Calculated properties

anatase titanium(IV) oxide, titanium vacancy, charge -1, spin 1/2, about Cs symmetry, nucleus: O with 2 Ti at 1.79 to 1.82 Å, 2.62 Å from the atom with the most spin, mean of 2 alike
functional: HSE06
remark: this charge is never the stable one; the state is in doubt
isotropic ¹⁷O hyperfine coupling a: -5.08 MHz
axial ¹⁷O hyperfine coupling b (A∥ = a + 2b): -1.43 MHz
quadrupole coupling eQVzz/h of ¹⁷O: -0.76 MHz
field-gradient asymmetry η: 0.53
net spin on the atom (in its Voronoi cell): 0.007 electrons
net s spin on the atom (in its PAW sphere): 0.001 electrons

the reaction SiN* → N* + Si* on Si-terminated C54-TiSi2(111)
functional: harmonic transition-state theory on r2SCAN+rVV10//rev-vdW-DF2
remark: the same calculation in rev-vdW-DF2 missed its lab check on barriers
log10 of the forward rate constant in s⁻¹ (200 °C): 6.0
log10 of the forward rate constant in s⁻¹ (300 °C): 7.2
log10 of the forward rate constant in s⁻¹ (400 °C): 8.0

In<sub>2</sub>O<sub>3</sub> (cubic, Ia-3) with a substitutional W content of 9.5×10²⁰/cm³ (3.12% of In lattice sites), neutral impurity under periodic boundary conditions, site surrounded by 6 O, site-symmetry group 2, cell held at the undoped r2SCAN lattice, without spin-orbit coupling
functional: LAK on r2SCAN geometries
remark: the same calculation in HSE06 missed its lab check; another form is close in energy, and other methods may prefer it
calculated change in the band gap (undoped host with as many electrons in jellium): -0.006 eV
rise of the absorption edge (undoped host with as many electrons in jellium): 1.180 eV
optical effective mass (undoped host with as many electrons in jellium): 0.392 m_e
unscreened plasma energy (undoped host with as many electrons in jellium): 1.83 eV

C<sub>2</sub>H<sub>2</sub> on Si-terminated MnP-type RhSi(011), axes b < a < c
functional: optB88-vdW//rev-vdW-DF2
remark: the same calculation in rev-vdW-DF2 missed its lab check on binding energies
harmonic free energy of adsorption at 10 Pa (200 °C): -0.84 eV
harmonic free energy of adsorption at 10 Pa (300 °C): -0.57 eV
harmonic free energy of adsorption at 10 Pa (400 °C): -0.31 eV

Cu(111) (A1)/TiSi(010) (FeB prototype) heterojunction, bottom → top, 12:2 surface cells, ε<sub>max</sub> = 0.7%, close-packed rows ∥
functional: r2SCAN
remark: this method missed its lab check; an idealized interface; it has moments that may be an artifact
work of adhesion (between the lower Cu and the upper TiSi): 2.62 J/m²

clean Ge(001)-2×1, reaction GeH4(g) → GeH3* + H* (dissociative adsorption; GeH3 goes to the Ge atom and H to the Ga atom) at the two atoms of one dimer (bare Ge and bare Ga), 2.56 nm² cell
functional: HSE06-D3(BJ)//r2SCAN+rVV10
remark: not checked against measurements
adsorption energy before reaction (negative if bound): -0.47 eV
reaction energy (from the separated reactants to the product): -1.21 eV

amorphous InGaZnO4 (cooled at 3 K/ps), Ga atom (bonded to 4 O; 3.87 Å from the defect) at an O vacancy (charge 0; the missing O was bonded to 2 In and 1 Zn; nearest metals Zn at 1.6 Å, In at 1.9 Å, In at 1.9 Å, Ga at 3.3 Å and Zn at 3.6 Å)
functional: r2SCAN
remark: not checked against measurements; a learned potential made the glass; with the core hole its sign may differ
initial-state Ga 1s binding-energy shift (relative to its element's mean in the defect-free film): -0.55 eV
initial-state Ga 1s binding-energy shift (relative to the same atom without the defect): 0.01 eV

amorphous SiN:H network in which H makes up 20% of the atoms (Si<sub>44</sub>N<sub>62</sub>H<sub>26</sub> cell), reaction Si-H + HF → Si-F + H2 of one molecule with one Si-H bond, cleavage of one 1.49 Å bond chosen for a low-lying product, between an attacked Si bonded to 1 H and 3 N and a leaving H bonded to 1 Si
functional: r2SCAN on r2SCAN+rVV10 geometries
remark: the same calculation in r2SCAN+rVV10 missed its lab check on reaction energies; the glass is a bond-switching model
reaction energy (from the free gas and the empty glass, with the by-product removed to the gas, negative if favourable): -1.64 eV

dissociation of adsorbed CH<sub>3</sub>NCH to adsorbed CH<sub>3</sub>N and CH on Si-terminated HfSi(210) (lattice constants b < c < a)
functional: harmonic transition-state theory on r2SCAN+rVV10//rev-vdW-DF2
remark: the same calculation in rev-vdW-DF2 missed its lab check on barriers
log10 of the forward rate constant in s⁻¹ (200 °C): 3.0
log10 of the forward rate constant in s⁻¹ (300 °C): 4.8
log10 of the forward rate constant in s⁻¹ (400 °C): 6.1
log10 of the backward rate constant in s⁻¹ (300 °C, per site at unit coverages): -5.4

Ge in place of one Si atom 4.4 Å below the Si-terminated tetragonal MoSi2(112) surface
functional: RPBE on rescaled rev-vdW-DF2 geometries
remark: the same calculation in rev-vdW-DF2 missed its lab check on pure metals
substitution energy (Ge taken from solid Ge, Si returned to solid Si): 0.66 eV

decomposition of adsorbed Ru(acac)(CO) to adsorbed Ru(CO) and adsorbed acetylacetonate on the (0001) surface of ruthenium, acac: acetylacetonate
functional: RPBE//rev-vdW-DF2
remark: DFT didn't follow the whole path
activation barrier from the adsorbed reactant: 1.80 eV

SiClF* → SiF* + Cl* step on the Si-terminated PtSi(011) slab (axes b < a < c)
functional: rev-vdW-DF2
Si-Cl distance in the transition state (breaking bond): 2.46 Å
magnitude of the transition state's imaginary frequency (rigid slab): 103 cm-1
net Bader charge on the adsorbate in the transition state: -0.02 e
zero-point correction to the forward barrier: -0.02 eV

amorphous In-Ga oxide (In:Ga = 1:1), In atom (with a share of the trapped electrons; neighbours O at 2.08, 2.14 and 2.16 Å; nearest metal In at 2.73 Å; 2.53 Å from the defect) at interstitial H (charge -1; as a hydroxyl; nearest metals Ga at 2.3 Å, In at 2.5 Å, In at 2.8 Å, In at 3.1 Å and In at 3.4 Å)
functional: r2SCAN ΔSCF
remark: not checked against measurements; a learned potential made the glass; metals trap two of the electrons, and in HSE06 such forms are almost never as stable as charge +1; includes a lasting rearrangement of the glass; without the cell's charged background, about 0.2 eV higher per unit of positive charge
core-level In 3d binding-energy shift (relative to its element's mean in the defect-free film): -0.79 eV

Ti-doped m-Hf<sub>0.5</sub>Zr<sub>0.5</sub>O<sub>2</sub> (P21/c), 6.25 cat% Ti, in-plane cell vectors of the polar phase's (001) plane scaled by +2% biaxial strain, own orientation of lowest energy, one special quasi-random Hf<sub>15</sub>Zr<sub>15</sub>Ti<sub>2</sub>O<sub>64</sub> cell
functional: r2SCAN+rVV10
effective coordination number of Ti: 5.5
mean bond length of Ti: 1.996 Å
effective coordination number of Hf: 6.7
mean bond length of Hf: 2.124 Å
effective coordination number of Zr: 6.7
mean bond length of Zr: 2.134 Å

acac adsorbed on Mo(111), acac: acetylacetonate
functional: rev-vdW-DF2
shortest bond from adsorbate C to surface Mo: 2.31 Å
shortest bond from adsorbate O to surface Mo: 2.12 Å
longest C-C bond length within the adsorbate: 1.51 Å
C-O bond length within the adsorbate: 1.41 Å

tetragonal tin(II) oxide, phosphorus in an interstitial position, each chemical potential set to the energy per atom of the pure element
functional: HSE06
remark: an unsure finite-size correction; a lower state may be missing; not checked against measurements
formation energy with Fermi level in mid gap: 2.44 eV
most stable charge with Fermi level in mid gap: -1 e
formation energy with Fermi level at valence band top (charge -1): 2.61 eV

amorphous SiO<sub>2</sub> surface with an OH density of 4.1 nm⁻², etch step (*O)3Si(OH) + HF(g) → (*O)3SiF + H2O(g) (HF replacing OH, with a neighbouring group of the surface as the proton's relay), initial first coordination shell of one Si: four O neighbors at 1.59, 1.61, 1.64, 1.65 Å, in-plane cell area 1.45 nm²
functional: HSE06-D3(BJ)//r2SCAN+rVV10
remark: r2SCAN+rVV10 missed its lab check on barriers; one patch of a glass that a learned potential made; one site of one small amorphous model; the surface is metastable, as it has a lower form
activation barrier (from the adsorbed state): 0.86 eV
transition-state energy (relative to the separated reactants): 0.12 eV
reverse barrier (from an intermediate): 0.49 eV

cubic elemental silicon (Si) in Fd-3m, #227, Si PKA, [-0.17 -0.23 1] recoil in a 144-atom cell at 0 K, 4-fold Si coordination, launched 39° from the vector to a bonded neighbour, initial line of flight passing 1.5 Å from the Si atom 1.8 Å ahead
functional: r2SCAN molecular dynamics
remark: not checked against measurements; may be too low, as the damage wasn't relaxed; from the kinematics of one head-on collision with a free atom
minimum Xe ion energy to give the threshold recoil (for any lasting damage): 33.9 eV
minimum electron energy to give the threshold recoil (for any lasting damage): 209 keV

gaseous SF2Cl⁺, singlet, cation of: chlorodifluorosulfur
functional: ωB97X-D3(BJ)
Hirshfeld charge on the S atom: 0.67 e
Hirshfeld charge on each F atom: 0.04 e
Hirshfeld charge on the Cl atom: 0.25 e

3C-SiC in F-43m, H on C's site
functional: r2SCAN with HSE06 band edges
remark: an unsure finite-size correction
transition level above valence band (+3/+1): 0.94 eV
transition level below conduction band (+3/+1): 1.28 eV

substrate-free HfO<sub>2</sub> film with a thickness of 8 cation layers, cut parallel to the (110) plane of the polar Pca21 crystal, polar c axis, coverage of 1 HF per 36 Å² on each face
functional: HSE06 on r2SCAN+rVV10 geometries
remark: not checked against measurements; sensitive to the arrangement of H; the k-mesh can miss a band edge
electron affinity (from the bulk band edge, mean of both faces): 2.24 eV

a-In–Ga–Zn–O with cation ratio In:Ga:Zn = 2:1:2, O atom (bonded to 3 In and 1 Zn at 2.00 to 2.39 Å), melt-quench model no. 4, without defects
functional: r2SCAN with semicore states
remark: such values missed their lab check; a learned potential made the glass
quadrupole coupling C_Q of ¹⁷O: 2.07 MHz

cation–anion codoped Pca2₁ ZrO<sub>2</sub> (Y on 6.25% of cation sites, F on 3.12% of anion sites), fully relaxed Zr<sub>30</sub>Y<sub>2</sub>O<sub>62</sub>F<sub>2</sub> supercell, one special quasi-random structure
functional: PBEsol
remark: not checked against measurements
mean optical permittivity: 5.37

cubic nickel monoaluminide (NiAl) in Pm-3m, #221, isolated 3.06 nm thick (111) slab, 37 atomic planes, top and bottom surfaces terminated by aluminum
functional: r2SCAN
density of states at the Fermi level: 0.467 states/(eV atom)